First-principles data

Crystal  Space group  Theory  Elastic constant (C44) [GPa]  Elastic constant (C55) [GPa]  Elastic constant (C66) [GPa]  Elastic constant (C14) [GPa]  Elastic constant (C15) [GPa]  Elastic constant (C16) [GPa]
C₄H₁₀DyN₃O₁₂  P-1, No. 2  r²SCAN+rVV10  11.6  9.3  11.0  -6.2  -8.9  2.7